{"formula": "wurtzite-type GaN doped with magnesium on 8.33% of the cation sites and oxygen on 8.33% of the anion sites", "case": "σ = 0, monodomain, single SQS configuration, Ga44Mg4N44O4", "xc": "PBEsol", "remark": "not checked against measurements", "piezoelectric constant e33 [C/m²]": 0.84, "piezoelectric constant e31 [C/m²]": -0.46, "piezoelectric constant e15 [C/m²]": -0.31, "piezoelectric constant e31,f of a clamped film [C/m²]": -0.69}
{"formula": "gas-phase DEA reaction e⁻ + RuI → Ru + I⁻", "xc": "ωB97M-V//ωB97X-D3(BJ)", "remark": "not checked against measurements; an atom's spin-orbit lowering may be too small", "thermochemical threshold energy at 0 K [eV]": -0.20}
{"formula": "cubic cobalt aluminide (CoAl)", "sg": "Pm-3m", "case": "V_Co–C complex, C neighbouring 1 Co and 4 Al, vacancy creation included, C dissolved from diamond, Co removed to its elemental phase", "xc": "PBEsol on rescaled r2SCAN geometries", "remark": "not checked against measurements; run without spin, though r2SCAN would give the crystal moments", "solution energy (without zero-point energy) [eV]": 4.25}
{"formula": "gas-phase dissociative electron attachment e⁻ + Sb(NMe2) → Sb⁻ + NMe2", "xc": "CCSD(T)//ωB97X-D3(BJ)", "remark": "not checked against measurements; a ground state's spin is unsure", "thermochemical threshold energy at 0 K [eV]": 0.82}
{"formula": "α-cristobalite SiO2(101) with 4.9 single silanols per nm²", "case": "O atom (in C3H11HfO6Ti; bonded to C, Ti and Hf) of the adsorbed product of the step Hf-O-H* + Ti(OMe)4 → Hf-O-Ti(OMe)3* + MeOH (earlier: HfCl4 binds at O-H and loses Cl as HCl, then H2O replaces the grafted group's Cl with OH, releasing HCl (three times)), coverage 0.61 per nm²", "xc": "PBEsol ΔSCF on r2SCAN+rVV10 geometries", "remark": "its lab check passed, but had no case like this; the product may have lower forms", "core-level O 1s binding energy (from the vacuum level of the adsorbate-free surface, calibrated to one measured line) [eV]": 538.13, "core-level O 1s binding-energy shift (relative to the substrate's own line) [eV]": 0.19}
{"formula": "COS adsorbed on the hydrogen-terminated Si0.5Ge0.5(100) surface with a (2×1) dimer reconstruction and a single H on each dimer atom", "case": "0.82 intact molecules per nm²", "xc": "r2SCAN+rVV10", "remark": "one random arrangement of the alloy", "net Bader charge on the adsorbate [e]": -0.02, "vacuum level shift on adsorption [eV]": 0.06}
{"formula": "fragmentation of gaseous InO(OH) into InO and OH⁻ upon electron capture", "xc": "PBE0-D3(BJ)//ωB97X-D3(BJ)", "remark": "not checked against measurements", "thermochemical threshold energy at 0 K [eV]": 1.26}
{"formula": "InGaZnO4", "sg": "P2/m", "case": "vacancy of In, with its cations ordered, on the In site with 6 O neighbours at a mean 2.19 Å, net spin 1 μB at charge -2 and 0 μB at charge -3", "xc": "DD-r2SCAN", "remark": "such values missed their lab check", "relaxation energy (charge -2, from the geometry of charge -3) [eV]": 1.17, "Huang Rhys factor (charge -2, from the geometry of charge -3)": 37, "effective phonon energy (charge -2, along the -2/-3 configuration coordinate) [meV]": 28, "relaxation energy (charge -3, from the geometry of charge -2) [eV]": 1.30, "Huang Rhys factor (charge -3, from the geometry of charge -2)": 35, "effective phonon energy (charge -3, along the -2/-3 configuration coordinate) [meV]": 33}
{"formula": "Ru(0001) with 1 ML of H in fcc sites", "case": "O atom (bonded to O, and to 2 Ru of the surface) of intact adsorbed O2, areal coverage of 0.99 per square nanometer", "xc": "r2SCAN ΔSCF on r2SCAN+rVV10 geometries", "remark": "not checked against measurements; at best metastable, as a reacted form is lower; a bond of the surface opens", "core-level O 1s binding-energy shift (relative to O bonded to 2 H in gaseous H2O, after adding the adsorbate-free surface's work function) [eV]": -3.64, "initial-state part of the O 1s shift (relative to O bonded to 2 H in gaseous H2O, after adding the adsorbate-free surface's work function) [eV]": 2.70, "final-state (screening) part of the O 1s shift (relative to O bonded to 2 H in gaseous H2O, after adding the adsorbate-free surface's work function) [eV]": -6.34}
{"formula": "antipolar Pbca Hf0.5Zr0.5O2 co-doped with 12.5% La and 6.25% Ti on the cation sublattice and charge-compensated by 3.12% vacancies on the O sublattice", "case": "zero external stress, random alloy modelled by one Hf13Zr13La4Ti2O62 SQS", "xc": "r2SCAN+rVV10", "remark": "not checked against measurements", "energy relative to the polar Pca21 phase [meV per formula unit]": -18.6}
{"formula": "formation of [Zn(C3H10N2)(H2O)4]²⁺ from [Zn(H2O)6]²⁺ and C3H10N2 with release of 2 H2O in aqueous solution", "case": "ligand, in any protonation state: 1,3-diaminopropane", "xc": "DLPNO-CCSD(T)/CBS//B3LYP-D4 plus ωB97M-V/SMD solvation with no outer waters", "remark": "the same calculation in ωB97M-V/SMD missed its lab check; the method's mean absolute error on like measurements is 9.5 log units", "log10 of the binding constant at 25 °C": 11.5}
{"formula": "gallium nitride (GaN)", "case": "interstitial F atom adjacent to an interstitial F atom (F_i–F_i), charge -1, spin 1/2, about Cs symmetry, nucleus: N with 4 Ga at 1.92 to 1.97 Å, 2.69 Å from the atom with the most spin, mean of 2 alike", "xc": "HSE06", "net p spin on the atom (in its PAW sphere) [electrons]": 0.035}
{"formula": "O vacancy with added H near the amorphous SiO2/amorphous InGaZnO4 interface", "case": "6.4 Å into the a-InGaZnO4 from interface 1", "xc": "HISS", "remark": "one site in one model; shallow levels aren't counted; the passivant doesn't stay bonded at the defect; includes a wider rearrangement of the stack", "stable charge across the gap of amorphous InGaZnO4 [e]": 3}
{"formula": "Cu(111) with adsorbed GeH2 and no other surface species or termination layer", "case": "1.14 intact molecules per nm²", "xc": "r2SCAN+rVV10", "remark": "at best metastable, as a reacted form is lower in r2SCAN+rVV10", "deformation energy of the surface [eV]": 0.07, "deformation energy of the adsorbate [eV]": 0.22, "interaction energy of the deformed adsorbate and surface [eV]": -3.04, "nonlocal dispersion term of the adsorption energy [eV]": -0.26, "zero-point energy change on adsorption [eV]": 0.07, "highest harmonic wavenumber of the adsorbate [cm-1]": 1292}
{"formula": "TiSi2", "sg": "Fddd", "case": "Pd on Si's site, with a the shortest axis and c the longest", "xc": "PBEsol", "remark": "not checked against measurements", "formation energy relative to that of Pd's most stable site (extreme Ti-rich limit, where a native defect costs no energy) [eV]": 0.00, "formation energy relative to that of Pd's most stable site (extreme Si-rich limit, where a native defect costs no energy) [eV]": 4.05, "formation energy relative to that of Pd's most stable site (chemical potentials midway between their two extremes) [eV]": 1.41}
{"formula": "isolated slab with 8 metal-atom layers built from bulk ferroelectric Pca21 Hf0.5Zr0.5O2 in the (011) orientation", "case": "polar axis c, Hf and Zr in alternate planes, at -3% biaxial strain, bare, faces named by its polarization as cut", "xc": "PBEsol on r2SCAN+rVV10 geometries", "remark": "not checked against measurements", "energy of the equally strained crystal that it was cut from relative to the bulk monoclinic (P21/c) phase without strain [meV per cation]": 121.2}